DFT results

Task: estimate the transition-state theory on r2SCAN+rVV10 result for the reaction MoCl5 → MoCl4* + Cl* at a full inhibitor layer of trimethoxy(propyl)silane (bound by Si(nPr)(OMe)3 → SiC5H13O2* + CH2O* + ½ H2; 2.0 per nm²), less one molecule per cell, on clean (110) surface of tungsten (A = 1.48 nm², P = 10 Pa) (remark: not checked against measurements; from a constrained structure, not a true saddle; other bonds change too; the reference layer relaxed to a lower form; with estimated vibrations).
Answer: Arrhenius activation energy at 400 °C, relative to the adsorbed state 0.56 eV, log10 of the first-order pre-exponential factor for reaction of the adsorbed species in s⁻¹ at 400 °C 13.2, log10 of the first-order rate constant for reaction of the adsorbed species, in s⁻¹, at 400 °C 9.0, log10 of the reverse rate constant in s⁻¹ at 400 °C 9.3 and log10 of the forward rate per site in s⁻¹ at 400 °C, ignoring the reverse reaction 4.1

Task: estimate the transition-state theory on ωB97M-V//r2SCAN+rVV10 result for the reaction O-H* + Hf(NMe2)4 → O-Hf(NMe2)3* + HNMe2 (Hf(NMe2)4 = tetrakis(dimethylamido)hafnium) at a full inhibitor layer of bis(dimethylamino)dimethylsilane (bound by SiMe2(NMe2)2 + H* → SiC4H12N* + C2H7N; 1.8 per nm²) on a-Al₂O₃ (7.2 OH/nm²) (A = 1.11 nm², P = 10 Pa) (remark: not checked against measurements; one patch of a glass that a learned potential made; the slab has a lower form; the top may be a constrained point on the way into the layer; with estimated vibrations).
Answer: Arrhenius activation energy at 250 °C, relative to the adsorbed state 0.15 eV, log10 of the first-order rate constant for reaction of the adsorbed species, in s⁻¹, at 250 °C 6.7, log10 of the reverse rate constant in s⁻¹ at 250 °C 3.8 and log10 of the fraction of impinging molecules that react at 250 °C -6.6

Q: What does transition-state theory on ωB97M-V//r2SCAN+rVV10 give for the reaction Ru(tmm)(CO)3 → Ru(tmm)(CO)2* + CO (Ru(tmm)(CO)3 = tricarbonyl(trimethylenemethane)ruthenium) at a full inhibitor layer of butanoic acid (bound by nPrCOOH + OH* → C4H7O2* + H2O; 3.4 per nm²) on amorphous SiO2 with 4.1 OH per nm² (1.45 nm² cell, gas at 10 Pa) (remark: not checked against measurements; an unconfirmed saddle; one patch of a glass that a learned potential made; the slab has a lower form; with estimated vibrations)?
A: The Arrhenius activation energy at 250 °C, relative to the adsorbed state is 1.65 eV, the log10 of the first-order rate constant for reaction of the adsorbed species, in s⁻¹, at 250 °C is -4.0, the log10 of the reverse rate constant in s⁻¹ at 250 °C is 10.7 and the log10 of the fraction of impinging molecules that react at 250 °C is -15.4.

Q: What does transition-state theory on r2SCAN+rVV10 give for the reaction N-H* + MoO2Cl2 → N-MoO2Cl* + HCl at a full inhibitor layer of hexafluoroacetylacetone (enol) (bound by Hhfac + NH2* → C5HO2F6* + NH3; 1.7 per nm²), less one molecule per cell, on non-crystalline Si₃N₄ with 4.3 surface NH₂ and 4.3 surface NH per square nanometer (A = 1.16 nm², P = 10 Pa) (remark: not checked against measurements; from a constrained structure, not a true saddle; its edge-sharing tetrahedra may be unusually reactive; one patch of a glass that a learned potential made; the slab has a lower form; with estimated vibrations)?
A: The Arrhenius activation energy at 400 °C, relative to the adsorbed state is 1.13 eV, the log10 of the first-order pre-exponential factor for reaction of the adsorbed species in s⁻¹ at 400 °C is 13.2, the log10 of the first-order rate constant for reaction of the adsorbed species, in s⁻¹, at 400 °C is 4.7 and the log10 of the fraction of impinging molecules that react at 400 °C is -4.6.

Q: What does transition-state theory on rev-vdW-DF2//r2SCAN+rVV10 give for the reaction O-H* + MoO2Br2 → O-MoO2Br* + HBr on Cu₂O(100) surface bearing 5.6 bridging OH groups per nm², representing the native oxide of copper (A = 1.43 nm², P = 10 Pa) (remark: this method missed its lab check on sticking probabilities; an electron probably moves on adsorption; its electronic state is in doubt; the path was followed in a higher electronic state)?
A: The Arrhenius activation energy at 250 °C, relative to the adsorbed state is 0.51 eV and the log10 of the first-order rate constant for reaction of the adsorbed species, in s⁻¹, at 250 °C is 8.0.

Q: What does transition-state theory on rev-vdW-DF2//r2SCAN+rVV10 give for the reaction O-H* + Hf(NMe2)4 → O-Hf(NMe2)3* + HNMe2 (Hf(NMe2)4 = tetrakis(dimethylamido)hafnium) at a full inhibitor layer of hexamethyldisilazane (bound by SiMe3(NHSiMe3) + H* → SiC3H9* + SiC3H11N; 2.5 per nm²) on a-HfO₂ (6.7 OH/nm²) (A = 1.19 nm², P = 10 Pa) (remark: not checked against measurements; one patch of a glass that a learned potential made; the top may be a constrained point on the way into the layer; with estimated vibrations)?
A: The Arrhenius activation energy at 250 °C, relative to the adsorbed state is 1.51 eV, the log10 of the first-order rate constant for reaction of the adsorbed species, in s⁻¹, at 250 °C is -4.7 and the log10 of the fraction of impinging molecules that react at 250 °C is -18.3.

Task: estimate the transition-state theory on r2SCAN+rVV10 result for the reaction Ta(NMe2)5 → C10H29N5Ta* + H* (by C-H scission; Ta(NMe2)5 = pentakis(dimethylamido)tantalum) at a full inhibitor layer of (dimethylamino)trimethylsilane (bound by SiMe3(NMe2) → SiC5H14N* + ½ H2; 1.9 per nm²), less one molecule per cell, on clean (0001) surface of ruthenium (A = 1.57 nm², P = 10 Pa) (remark: not checked against measurements; with estimated vibrations).
Answer: Arrhenius activation energy at 250 °C, relative to the adsorbed state 0.61 eV, log10 of the first-order pre-exponential factor for reaction of the adsorbed species in s⁻¹ at 250 °C 9.6, log10 of the first-order rate constant for reaction of the adsorbed species, in s⁻¹, at 250 °C 3.7, log10 of the reverse rate constant in s⁻¹ at 250 °C 2.6 and log10 of the fraction of impinging molecules that react at 250 °C -2.9

Q: What does transition-state theory on r2SCAN+rVV10 give for the reaction Al(iBu)3 → Al(iBu)2* + iBu* (Al(iBu)3 = triisobutylaluminium) on clean (110) surface of molybdenum (A = 1.54 nm², P = 10 Pa) (remark: this method missed its lab check on sticking probabilities)?
A: The Arrhenius activation energy at 250 °C, relative to the adsorbed state is 0.12 eV, the log10 of the first-order pre-exponential factor for reaction of the adsorbed species in s⁻¹ at 250 °C is 13.2, the log10 of the first-order rate constant for reaction of the adsorbed species, in s⁻¹, at 250 °C is 12.1, the log10 of the reverse rate constant in s⁻¹ at 250 °C is 4.8 and the log10 of the fraction of impinging molecules that react at 250 °C is 0.0.